DFT results

Crystal; Symmetry; System; experiment; Method; Remark; Result
Ir2MnSi; Fm-3m; -; -; GGA-PBE; -; magnetization M 1.25 μB per atom
ZrFe₂Si₂ (zirconium iron silicide); I4/mmm, no. 139; -; -; r2SCAN meta-GGA; -; "bandwidth of hyperbolic dispersion 0.00 eV; C*ab 8; L* value 79; a* (+ red, − green) 2; CIELAB b* 8; plasma energy (minimum over polarisation directions) 2.87 eV"
CdLuCI; P-3m1, no. 164; start: r²SCAN; -; derived from G0W0@r2SCAN; -; calculated absolute offset of the G₀W₀ energy gap Eg from 2.3 eV 0.17 eV
PHF₂; P2₁/m, no. 11; -; -; r2SCAN+rVV10; -; magnetization M 0.00 μB per atom
CuNa₅O₂Te; P4/mmm, no. 123; -; -; r2SCAN meta-GGA; without LO-TO splitting; highest phonon wavenumber at q = 0 (without LO–TO splitting) 649 cm-1
antiperovskite Sc3InN; Pm-3m; -; -; anisotropic Eliashberg theory in PBEsol; -; Tc obtained by solving the anisotropic Eliashberg equations 0.0 K
NbO₂F (niobium dioxide fluoride); P-6m2, no. 187; -; NbO2F (cubic, Pm-3m): density 4 g/cm³ (298 K); GGA-PBEsol; -; crystal density 3.67 g/cm³
Li2CaSiO4; Cm; -; -; GGA-PBEsol; -; crystal density 2.88 g/cm³
CaScSi; I4/mmm; -; -; r2SCAN meta-GGA; -; formation energy -0.58 eV per atom
LiPbF₃ (lithium lead fluoride); P4mm, no. 99; -; -; r2SCAN meta-GGA; -; volume per atom 12.2 Å^3/atom
CsHSO4; P21/m; -; -; a symmetry test for polarity (on r2SCAN+rVV10's structure); -; intrinsic coercive field 0.0 MV/cm
MoNbO₅Br; Cm, no. 8; -; -; r2SCAN+rVV10; -; magnetization M 0.00 μB per atom
Rb₂KBi intermetallic; P6₃/mmc, no. 194; -; -; r2SCAN+rVV10; -; "crystal density 3.63 g/cm³; ΔE vs. competing phases 1 meV atom⁻¹; cohesive energy 1.78 eV per atom"
CNCl (chlorine cyanide); Pmmn, no. 59; -; -; r2SCAN+D4; -; magnetization M 0.00 μB per atom
CsVWO6; Cm; -; -; r2SCAN meta-GGA; -; calculated Eg (direct) 3.21 eV
MgTi₂O₂ (magnesium titanium oxide); R-3m, no. 166; -; -; r2SCAN meta-GGA; -; calculated Eg 0.00 eV